We ran WC on B2 WMo (remark: doubtful: it includes the strain energy of another functional's geometry) and found that its energy relative to the Ama2 structure is -101.1 meV/atom.